Simulation summary

| Crystal | Space group | Functional | Remark | Mixing energy relative to La2Sn and Ca2Sn in the P63/mmc structure [meV per atom] |
|---|---|---|---|---|
| trigonal CaLa3Sn2 | P-3m1 | DFT-r2SCAN | doubtful: the cell and its end members may not have kept one structure | 27.08 |